Simulation summary

formula & system & functional & remark & result \\
\hline
wurtzite AlN with Y on 16.7% of the cation sites & (0001) film at +2% biaxial strain, one quasi-random Al40Y8N48 cell & r2SCAN+rVV10 & not checked against measurements & a-axis length 3.288 Å; lattice constant c 4.991 Å \\
amorphous InGaZnO4 (cooled at 270 K/ps) & O vacancy (charge +1; the missing O was bonded to 2 In, 1 Ga and 1 Zn; nearest metals In at 1.9 Å, Zn at 2.3 Å, In at 2.8 Å, Ga at 3.3 Å and Ga at 3.4 Å) & HSE06 hybrid DFT & not checked against measurements; a learned potential made the glass; it may ionize in a larger cell & relative energy referenced to the average of the two adjacent charge states (if positive, not stable at any Fermi level) 0.19 eV \\
CoH(PF$_{3}$)$_{4}$* on Al/Co-terminated CoAl(110) & - & detailed balance with unit sticking on rev-vdW-DF2 & this method missed its lab check on binding energies & log10 of the desorption rate constant in s⁻¹ at 200 °C 12.5; log10 of the desorption rate constant in s⁻¹ at 300 °C 13.3; log10 of the desorption rate constant in s⁻¹ at 400 °C 13.9 \\
methylated amorphous SiO$_{2}$ as a model for SiOCH, with 2.8 Si–CH$_{3}$ nm⁻² and 1.4 OH nm⁻² & reaction Ru(cymene)(chd) → Ru(cymene)* + chd (Ru(cymene)(chd) = (1,3-cyclohexadiene)(p-cymene)ruthenium), lateral cell area 1.45 nm², under 10 Pa of gas & transition-state theory on HSE06-D3(BJ)//r2SCAN+rVV10 & r2SCAN+rVV10 missed its lab check on sticking probabilities; a higher saddle may lie on the way; a lower path may exist; an upper limit; one patch of a glass that a learned potential made; the slab may have a lower form; with estimated vibrations & common logarithm of the net per-site reaction rate in s⁻¹ at 150 °C, competition from other reactions ignored -36.8; common logarithm of the net per-site reaction rate in s⁻¹ at 250 °C, competition from other reactions ignored -30.4; common logarithm of the net per-site reaction rate in s⁻¹ at 350 °C, competition from other reactions ignored -26.0; common logarithm of the net per-site reaction rate in s⁻¹ at 450 °C, competition from other reactions ignored -22.8 \\
gas-phase reaction FeCp2 + H2O → FeCp(OH) + CpH & - & ωB97M-V//PBE0-D3(BJ) & not checked against measurements; unsure, as CCSD(T) disagrees & reaction enthalpy ΔH$_{r}$ at T = 298 K 116.5 kJ mol⁻¹; G(products) − G(reactants) at 298 K and 1 bar 88 kJ mol⁻¹; G(products) − G(reactants) at 500 K and 1 bar 69 kJ mol⁻¹; G(products) − G(reactants) at 700 K and 1 bar 50 kJ mol⁻¹ \\
splitting of the Ge-Ge bond by aqueous F⁻ in the GeH(GeH$_{3}$)(OH)-GeH$_{3}$ cluster representing germanium & 3 extra explicit H2O, [etchant] = 1 M, associative alternative to the lowest pathway found & ωB97M-V/C-PCM//B3LYP-D4 & this method missed its lab check; rough, as a constrained structure stands in for a saddle; ωB97M-V's barriers for Ge and SiGe are far above those from measured etch rates & overall free-energy barrier ΔG‡ (25 °C, largest climb from the reactants or any earlier minimum) 115.1 kJ mol⁻¹ \\
1T-ZrS$_{2}$ monolayer, free-standing, with one top-side S point vacancy and one Ni atom & adsorbed from above & r2SCAN+rVV10 & - & atoms-in-molecules (AIM) charge on Ni -0.22 e; Hirshfeld magnetic moment of Ni 0.00 μB; net spin moment 0 μB; minimum Ni–S distance 2.17 Å; minimum Ni–Zr distance 2.66 Å \\
asymmetric 60-degree grain boundary with boundary planes ($\bar{3}$ 3 $\bar{4}$) and (0 3 $\bar{1}$) in theta-phase CuAl$_{2}$ & - & r2SCAN meta-GGA & - & largest interstitial void radius (void center to nearest nucleus) 2.25 Å \\
rocksalt-structured ZnO with substitutional Cd at a cation fraction of 41.7% & relaxed lattice parameters and positions (zero stress), one Zn$_{28}$Cd$_{20}$O$_{48}$ SQS, no configurational averaging & r2SCAN+rVV10 & - & Zn effective coordination number 5.5; mean bond length at Zn sites 2.140 Å; Cd effective coordination number 5.8; mean bond length at Cd sites 2.297 Å; O effective coordination number 5.4; mean bond length at O sites 2.193 Å \\
2H-MoTe$_{2}$ & point defect Ru$_\text{Mo}$, atoms exchanged with reservoirs of the pure elements & HSE06 hybrid DFT & a hybrid suits this metal reservoir poorly; not checked against measurements & defect formation energy with E$_{F}$ halfway between the VBM and CBM 0.79 eV; energetically most favorable charge state, Fermi level halfway between VBM and CBM 0.00 e; charge-state +1 formation energy (E$_{F}$ at the VB maximum) 0.38 eV; charge-state 0 formation energy (E$_{F}$ at the VB maximum) 0.79 eV \\
an O vacancy near the interface of amorphous Al2O3 on amorphous InGa3Zn2O8 & 1.2 Å into the amorphous Al2O3 from interface 2, at a site bonded to 3 Al & TASK & one site in one model; one charge is only metastable; a nearby site is lower; a lower state of another sort isn't counted; not converged with the cell's size; a lower structure may be missing; the same calculation in HSE06 missed its lab check & thermodynamic transition level ε(+2/0) relative to the valence band maximum of amorphous InGa$_{3}$Zn$_{2}$O$_{8}$ 3.52 eV \\
wurtzite Al$_{0.75}$Sc$_{0.25}$N with 2.08% La on the cation sublattice & zero stress, single Al$_{35}$Sc$_{12}$LaN$_{48}$ SQS, lowest-energy unconstrained switching path found, 48 f.u. reversed & DFT (PBEsol) & not checked against measurements & polarisation switching barrier 77.4 meV per formula unit \\